Calculated properties

- pristine α-Al2O3(1-102), surface O atom (bonded to 3 Al; level with the surface's top heavy atom; one of 10 alike): r2SCAN+rVV10 shortest bond length O-Al 1.77 Å, longest bond length O-Al 1.93 Å
- gas-phase DI channel e⁻ + TaHCl4 → 2e⁻ + TaHCl3⁺ + Cl: CCSD(T)//ωB97X-D3(BJ) (remark: not checked against measurements) thermochemical threshold energy at 0 K 11.29 eV
- conversion of Ru(PF3)* to PF3* and Ru* on the phosphorus-covered (5.9 atoms/nm²) (0001) face of ruthenium, 1.02 nm² of surface per periodic cell: rev-vdW-DF2 (remark: the surface itself rearranges; the barrier may be too low, as DFT didn't follow the whole path) Ru-P distance in the transition state (breaking bond) 3.57 Å, magnitude of the transition state's imaginary frequency (rigid slab) 35 cm-1, net Bader charge on the adsorbate in the transition state 0.12 e, zero-point correction to the forward barrier -0.04 eV
- Pca2_1 Hf0.5Zr0.5O2 (001) slab in vacuum (4 cation layers), polar c axis, alternating Hf/Zr planes, (1×2) surface cell, 1 O²⁻ added to the positive face and as many removed from the negative face per 53 Å²: PBEsol on r2SCAN+rVV10 geometries (remark: not checked against measurements; it may have no barrier to the lower form; rough, as the bare film leaves this phase; only metastable) energy change from the bare film (per pair of charges put on the faces, negative if favorable) 2.659 eV
- W/a-Al2O3/W junction with (110)-oriented electrodes, model's only O atom bonded to one Al and one W in the amorphous Al2O3 in a stack: PBEsol on r2SCAN geometries (remark: atoms' shifts narrowly missed their lab check; one small model of the interface; the stack has a lower, rebuilt form; the shift's zero is unsure by a few tenths of an eV) initial-state O 1s binding-energy shift (relative to the mean line 3 to 5.5 Å from the metal in the amorphous Al2O3) 0.18 eV
- polar Pca2₁ HfO2 containing Ca on 6.25% of cation sites together with compensating O-site vacancies on 3.12% of O sites, (001) film, in-plane biaxial strain +2%, a single quasi-random Hf30Ca2O62 configuration: PBEsol (remark: not checked against measurements) lattice constant a 5.343 Å, lattice constant b 5.122 Å, lattice constant c 5.022 Å
- B atom inserted into amorphous Ta4N5, seeded in the largest open-volume sites and relaxed, site-averaged: RPBE on r2SCAN geometries (remark: not checked against measurements; a learned potential made the glass; the glass settled further at some sites) solution energy (against bulk B) 0.40 eV
- appearance of F⁺ from gaseous TeF4 under electron impact (co-products: TeF3 + 2 e⁻): ωB97M-V//ωB97X-D3(BJ) (remark: not checked against measurements) thermochemical threshold energy at 0 K 21.76 eV